Relaxed structures from a DFT study of Y on Hf's site near the interface of amorphous HfO2 on amorphous InGaZn4O7

They can include metastable forms and reference structures, such as a clean host or a free molecule. Learned potentials proposed many of the starting structures, and made any amorphous part.

A periodic cell (Ga22Hf79In22O314YZn88, charge -1), relaxed in HSE06:
526
Lattice="11 11 0 -11 11 0 0 0 26.5684" pbc="T T T"
O -6.607 8.606 0.108
O 4.38 8.607 0.136
O -0.053 7.107 0.547
O 2.946 17.468 0.641
O -0.055 18.102 0.568
O 2.933 6.476 0.653
In 1.468 2.507 0.828
In 1.475 13.515 0.836
O -4.223 8.957 0.895
O 6.764 8.954 0.916
O -1.283 9.491 0.885
O -1.3 20.487 0.908
Zn 0.162 10.783 1.048
Zn 0.139 21.785 1.042
Zn -3.66 7.09 1.093
Zn -3.671 18.087 1.113
O -4.836 5.538 1.324
O -4.845 16.531 1.323
O 1.273 4.464 1.444
Zn -8.155 8.37 1.386
Zn 2.849 8.363 1.439
Zn -5.092 12.772 1.393
Zn 5.898 12.777 1.416
O -9.149 9.966 1.473
O 1.85 9.956 1.528
O -5.845 10.963 1.498
O 5.154 10.964 1.522
O 1.297 15.473 1.46
In -3.015 10.496 1.558
In 7.967 10.499 1.574
O -0.138 1.578 2.019
Zn 4.412 6.036 1.964
O -0.127 12.583 2.015
Zn 4.41 17.022 1.951
Zn -7.685 11.063 2.141
Zn -0.83 7.915 2.173
Zn 3.315 11.063 2.169
Zn -0.837 18.915 2.193
O -3.173 12.413 2.288
O 7.814 12.419 2.303
Zn 5.523 9.138 2.495
Zn -5.467 9.154 2.466
O -8.376 12.866 2.453
O 2.626 12.873 2.466
O -5.581 14.188 2.591
O 5.406 14.213 2.597
O -2.106 4.108 2.688
Zn -4.085 4.36 2.702
O -2.108 15.11 2.687
Zn -4.088 15.354 2.699
Ga -1.7 2.348 2.765
O -2.569 7.228 2.775
O -6.774 7.819 2.839
Ga -1.694 13.351 2.755
O -2.575 18.227 2.79
O 4.22 7.803 2.885
Zn 1.477 5.164 3.185
Zn 1.48 16.171 3.205
O 3.456 5.407 3.599
O -3.963 9.945 3.562
O 7.039 9.94 3.576
O 3.459 16.432 3.615
Zn 0.988 1.839 3.703
O 0.118 6.494 3.66
Zn 0.991 12.849 3.714
In -7.26 14.205 3.711
In 3.741 14.207 3.733
O 0.115 17.491 3.673
O -0.746 9.159 3.921
O -0.739 20.157 3.93
O -7.026 10.582 4.001
O 3.972 10.591 4.03
In -1.952 5.691 4.116
In -1.961 16.688 4.124
O 1.728 3.52 4.416
Zn -2.795 8.648 4.389
Zn 8.204 8.651 4.416
Zn -5.228 11.229 4.378
Zn 5.775 11.198 4.413
O 1.737 14.531 4.434
O -1.042 1.871 4.504
O -1.035 12.876 4.494
Ga 3.652 18.085 4.545
O -3.904 4.872 4.625
Ga 3.608 7.031 4.609
O 2.184 8.349 4.592
O -3.915 15.877 4.619
O 2.191 19.342 4.597
Zn -0.861 10.938 4.708
Zn 10.131 10.933 4.724
Ga 0.401 7.942 4.772
Ga 0.403 18.936 4.782
O -5.993 13.08 5.035
O 5.018 13.072 5.047
O -9.73 11.301 5.09
O 1.268 11.3 5.096
Ga -8.269 10.033 5.165
Ga 2.727 10.025 5.18
Zn -4.641 14.367 5.492
Zn 6.364 14.362 5.491
O -2.714 7.187 5.657
O -5.944 7.395 5.678
O 5.036 7.384 5.713
O -2.728 18.184 5.671
Zn 1.052 4.676 5.889
O -0.953 4.953 5.853
Zn 1.036 15.674 5.916
O -0.966 15.948 5.859
Zn -1.435 3.055 6.094
Zn -4.472 6.146 6.074
O -2.1 10.441 6.106
O 8.896 10.422 6.119
Zn -1.434 14.051 6.092
Zn -4.483 17.148 6.076
O 2.381 6.083 6.227
O 2.338 17.069 6.322
O 6 10.829 6.405
O -4.991 10.87 6.372
Ga 1.185 1.348 6.642
O 0.09 7.937 6.579
O 0.064 18.93 6.58
Zn -5.642 8.999 6.732
Ga 1.192 12.333 6.655
O -3.234 13.432 6.733
O 7.767 13.416 6.743
Zn 5.311 8.949 6.839
Zn -6.331 12.328 6.771
Zn 4.678 12.3 6.776
O 0.466 2.993 6.918
O -7.689 9.518 6.87
O 3.269 9.491 6.901
Ga -3.319 11.526 6.932
O 0.463 13.975 6.923
O -5.642 15.513 6.888
O 5.364 15.519 6.892
Ga 7.673 11.499 6.95
In -1.528 6.564 7.307
Zn -0.827 9.574 7.336
In -1.547 17.562 7.319
O -8.15 12.136 7.392
O 2.861 12.114 7.399
Zn -0.823 20.568 7.367
Zn 3.715 5.329 7.469
Zn 2.016 7.68 7.546
Zn 3.705 16.297 7.48
Zn 1.96 18.628 7.575
O 0.121 0.294 7.715
O 0.128 11.281 7.725
O -3.351 5.52 7.969
O -3.377 16.548 7.992
O -4.655 8.347 8.326
O 6.277 8.344 8.438
In -4.426 14.695 8.433
In 6.586 14.656 8.418
Ga -8.325 10.46 8.453
Ga 2.674 10.456 8.501
O 5.253 13.015 8.512
O -5.77 13.055 8.509
Zn 0.644 3.896 8.712
O -0.321 5.581 8.73
O -1.638 8.401 8.714
O -3.31 11.279 8.74
Zn 0.653 14.89 8.712
O -0.323 16.568 8.717
O 3.498 6.891 8.779
O 7.706 11.257 8.758
O -1.62 19.399 8.753
O 1.467 20.091 8.827
O 2.603 4.163 8.912
O 1.474 9.086 8.883
O 2.62 15.143 8.894
O 3.498 17.896 8.866
Zn -7.683 13.375 9.221
Zn 3.337 13.357 9.211
Ga 0.276 0.924 9.445
Zn -6.353 8.359 9.433
Ga 0.263 11.932 9.453
In -4.228 6.452 9.586
O -6.781 10.261 9.557
O 4.199 10.255 9.638
Zn 5.763 11.518 9.622
Zn -5.242 11.554 9.586
In -4.261 17.508 9.613
Zn 4.566 8.318 9.697
O -0.286 2.591 9.815
In -3.327 9.365 9.781
In 7.708 9.351 9.839
O -8.923 11.774 9.819
O 2.065 11.803 9.823
O -0.288 13.603 9.822
O -5.643 15.947 10.04
O 5.373 15.902 10.01
In -0.134 8.941 10.23
In -0.07 19.945 10.279
In 3.307 5.559 10.428
O -0.888 10.89 10.37
O 10.152 10.893 10.406
Zn -2.749 12.377 10.44
Zn 8.29 12.381 10.416
O -3.638 14.149 10.4
O 7.393 14.146 10.392
In 3.326 16.491 10.44
Ga -0.719 16.925 10.448
Ga -0.712 5.922 10.466
O -4.905 7.974 10.815
O -2.555 6.121 10.879
O 6.236 8.055 10.947
O -2.56 17.13 10.863
O 0.541 18.126 11.023
O 0.484 7.17 11.067
O -4.102 11.014 11.085
O 6.956 11.024 11.11
O -6.948 13.134 11.067
O 4.08 13.135 11.052
Zn -5.436 14.387 11.366
Zn 5.599 14.372 11.361
O -2.092 8.897 11.454
In -7.614 11.006 11.511
O -2.003 19.884 11.504
Zn -2.535 4.274 11.639
O 3.746 7.346 11.59
In 3.346 11.055 11.557
Zn -2.576 15.292 11.64
O -0.516 4.556 11.706
O -0.575 15.583 11.716
Zn -0.198 2.608 11.779
Zn -0.218 13.662 11.78
O -9.333 9.783 11.872
O 1.595 9.955 11.975
O 2.413 4.719 12.135
Zn 2.031 8.093 12.075
O 2.295 15.649 12.073
O 3.746 17.886 12.068
Zn 2.093 18.926 12.08
Zn -1.569 10.641 12.225
Zn 9.406 10.652 12.253
O -1.905 12.63 12.281
O 9.093 12.643 12.292
Zn 2.761 13.736 12.425
Zn -2.724 7.428 12.527
Ga -5.815 7.963 12.506
O -6.263 9.717 12.471
Zn -8.251 13.672 12.454
Zn -2.727 18.404 12.518
Ga 5.173 8.053 12.605
O 4.766 9.862 12.613
O 1.054 1.709 12.934
Zn -4.676 10.814 12.943
Zn 6.433 10.846 12.967
O 1.03 12.92 13.012
Zn 0.64 5.511 13.052
O 5.155 15.059 13.148
Zn 0.534 16.524 13.074
O -5.799 15.045 13.169
O -4.492 7.069 13.426
O 6.524 7.054 13.437
Zn -9.918 10.773 13.515
O -7.157 11.879 13.465
O 3.704 12.037 13.48
O -2.81 4.15 13.555
O -2.794 15.125 13.568
Zn 3.496 16.194 13.605
O 1.453 7.231 13.694
Zn 1.042 10.95 13.717
O 1.393 18.234 13.73
Zn 3.514 4.965 13.779
O -4.433 12.631 13.79
O 6.558 12.675 13.786
O -1.499 6.783 13.88
O -0.798 10.027 13.867
Ga -2.716 13.294 13.854
Ga 8.284 13.323 13.864
O -1.448 17.681 13.856
O -0.763 21.027 13.889
Zn -4.51 5.116 13.995
Zn -4.484 16.11 14.012
Zn -0.231 8.175 14.287
O -3.839 9.623 14.284
O 7.223 9.632 14.297
Zn -0.288 19.152 14.347
O 3.023 3.138 14.377
O 2.982 14.306 14.425
O -0.052 4.51 14.615
O 4.52 8.24 14.635
Zn 4.089 10.345 14.612
O -6.532 8.356 14.745
Zn -6.953 10.331 14.705
Hf -6.157 13.26 14.713
Hf 4.824 13.301 14.676
O -0.037 15.337 14.652
O 2.201 9.819 14.921
O -8.934 9.995 15.035
Hf 1.174 13.775 15.014
Y 1.006 2.713 15.05
O -1.704 12.544 15.185
O 9.341 12.563 15.152
Hf -1.709 5.361 15.336
O 3.123 5.835 15.445
Hf 2.577 7.782 15.373
Hf 8.793 10.349 15.422
Hf -2.259 10.357 15.375
Hf -1.706 16.298 15.357
O 3.107 16.882 15.428
Hf 2.538 18.817 15.401
Hf -4.497 7.904 15.516
Hf 6.542 7.882 15.52
O -3.751 5.949 15.616
O 0.975 11.947 15.64
O -3.704 16.935 15.631
O 4.82 11.75 16.008
O -5.826 14.841 16.016
O 5.14 14.846 16.006
O 0.644 7.946 16.106
O -2.545 8.392 16.131
O -6.229 11.751 16.083
O 0.625 18.867 16.132
O -2.503 19.36 16.119
O -2.754 3.824 16.232
O -2.772 14.793 16.241
O 0.708 1.224 16.47
O -0.725 10.021 16.591
O -3.451 11.475 16.575
O 7.622 11.474 16.616
O -0.706 20.978 16.659
O 1.877 14.396 16.837
O 2.005 3.445 16.901
Hf 1.323 10.328 16.874
O -5.652 6.564 17.013
O 5.384 6.59 17.005
O -5.124 9.116 17.022
O 5.873 9.138 16.974
Hf 3.468 4.74 17.145
Hf -9.668 10.383 17.058
Hf 3.428 15.731 17.098
O -1.182 6.073 17.154
O -8.093 8.782 17.186
O 2.909 8.779 17.166
Hf -2.243 13.089 17.22
Hf 8.837 13.124 17.22
O -1.196 17.03 17.151
Hf -4.377 4.717 17.366
Hf -0.886 8.072 17.449
Hf -4.365 15.723 17.389
Hf -0.861 19.028 17.495
Hf -5.142 11.085 17.703
Hf 5.879 11.102 17.677
O -0.702 3.52 18.045
O 1.969 11.734 18.09
O -0.736 14.521 18.071
Hf -6.525 7.935 18.184
Hf 4.485 7.955 18.173
O -0.845 12.034 18.3
O 7.276 13.819 18.292
O -3.737 13.859 18.325
O -0.93 1.024 18.441
Hf 1.014 2.243 18.374
O 3.025 6.276 18.402
O -8.844 11.611 18.39
O 2.984 17.242 18.368
Hf 0.922 13.331 18.525
O -6.069 15.264 18.517
O 4.889 15.252 18.477
O 0.358 9.4 18.619
O -3.318 5.804 18.745
O 0.412 20.333 18.666
O -3.312 16.83 18.772
O -2.222 8.662 18.929
O 4.722 9.904 18.94
O -6.262 9.878 18.983
O -3.514 11.272 19.035
O -2.22 19.643 18.953
O 7.411 11.215 19.103
Hf -1.428 5.091 19.173
O -5.884 12.495 19.238
O 5.093 12.5 19.217
Hf -1.43 16.115 19.207
O 2.321 3.789 19.32
O 2.299 14.795 19.274
O 0.258 17.795 19.329
O 0.329 6.867 19.352
Hf -1.645 10.612 19.575
Hf 9.29 10.605 19.631
O -5.376 7.414 19.837
O 5.624 7.441 19.835
Hf 1.847 5.657 20.123
Hf -6.822 14.225 20.095
Hf 4.179 14.225 20.077
Hf 1.829 16.659 20.116
O -2.344 3.601 20.349
Hf -3.339 7.669 20.282
Hf 7.655 7.665 20.305
Hf -3.805 12.98 20.323
Hf 7.184 12.978 20.326
Hf 1.053 8.746 20.368
O -2.353 14.621 20.384
Hf 1.064 19.764 20.441
O 0.624 1.979 20.487
O 0.61 12.979 20.515
O 2.389 10.298 20.576
Hf -6.658 10.966 20.569
Hf 4.348 10.958 20.556
O -0.07 4.682 20.729
O 2.709 7.564 20.732
O -8.594 10.257 20.694
O 2.718 18.542 20.687
O -0.071 15.654 20.763
O -2.025 6.383 20.923
O -2.029 12.112 20.857
O 8.925 12.102 20.924
O -0.137 10.318 21.045
O -2.035 17.377 20.961
O -5.104 14.404 21.125
O 5.887 14.423 21.1
O -0.153 21.317 21.071
O 3.599 5.019 21.229
O -7.657 12.66 21.202
O 3.323 12.656 21.167
O 3.563 15.979 21.217
O -2.659 9.502 21.291
O 8.323 9.49 21.33
O -4.85 11.505 21.441
Hf -0.962 2.711 21.52
O 6.121 11.522 21.467
Hf -0.998 13.725 21.575
Hf 4.681 7.341 21.675
Hf -6.313 7.363 21.68
Hf -9.435 11.745 21.821
Hf 1.575 11.708 21.832
O -6.269 9.421 21.886
O 4.713 9.416 21.874
O -0.052 7.956 22.062
O -0.062 18.938 22.086
O -4.28 7.95 22.151
O 6.697 7.953 22.172
O 1.392 5.891 22.336
O 1.389 16.899 22.339
Hf -0.79 5.868 22.454
Hf -0.799 16.87 22.487
O -5.274 5.879 22.674
O 5.753 5.864 22.674
Hf -4.389 10.007 22.691
Hf 6.586 10.014 22.709
O -3.149 13.516 22.68
O 7.788 13.515 22.693
O -0.168 1.148 22.943
O 1.73 3.216 22.943
Hf -1.105 9.845 22.851
O 1.709 14.205 22.944
Hf -1.11 20.842 22.886
O 1.578 9.712 23.005
O -0.165 12.127 22.951
Hf -4.468 15.046 22.981
Hf 6.513 15.051 22.981
O -9.475 9.686 23.051
Hf 2.924 15.63 23.145
O -0.712 3.91 23.168
Hf 2.944 4.645 23.154
O -0.71 14.914 23.216
O -2.729 5.47 23.434
O 3.578 7.27 23.379
Hf 1.549 7.688 23.431
O 3.567 18.306 23.378
O -2.725 16.466 23.466
Hf 1.533 18.671 23.48
O -2.716 10.861 23.562
O 8.271 10.855 23.581
O -6.386 14.461 23.635
O 4.602 14.457 23.632
O -2.159 8.249 23.783
O -8.649 11.956 23.781
O 2.377 11.961 23.773
O -2.161 19.238 23.803
Hf -3.889 7.062 24.094
Hf -3.901 18.059 24.105
O -5.278 11.586 24.243
O 5.71 11.58 24.258
Hf 0.516 2.459 24.474
O -0.026 6.719 24.477
O -4.929 8.881 24.488
O 6.054 8.88 24.507
Hf 0.517 13.451 24.491
O -0.044 17.703 24.508
Hf -3.25 12.485 24.639
Hf 7.741 12.494 24.639
O -0.239 9.678 24.76
Hf -6.958 12.856 24.843
O 2.451 16.671 24.846
O -0.27 20.688 24.806
Zn -1.88 4.122 24.87
O 2.466 5.659 24.863
Hf 4.053 12.856 24.858
Zn -1.878 15.118 24.909
Hf -9.191 10.414 25.008
Hf 1.825 10.417 24.987
O -3.836 14.549 24.978
O 7.16 14.568 24.979
O -1.476 2.093 25.102
O -1.469 13.082 25.119
O -5.401 6.113 25.269
O 5.588 6.112 25.273
O 2.141 8.403 25.258
O 2.123 19.393 25.298
Hf -7.092 7.147 25.459
Hf 3.898 7.153 25.475
O 2.378 2.899 25.566
Hf -1.145 8.084 25.634
O 2.38 13.901 25.569
O -0.029 4.109 25.709
O -7.349 11.003 25.75
O -0.022 15.093 25.747
Hf -1.163 19.081 25.665
O 3.646 11.008 25.769
O -2.804 6.985 25.906
O -2.82 17.983 25.925
Hf -5.444 10.175 26.04
O 0.821 11.874 26.05
O 0.805 0.885 26.051
Hf 5.549 10.172 26.063
O -3.73 11.385 26.316
O 7.263 11.386 26.326
Zn -5.12 15.383 26.261
Zn 5.895 15.389 26.268
Hf 1.077 5.635 26.379
O -5.931 13.593 26.376
O 5.077 13.599 26.387
Hf 1.08 16.638 26.391
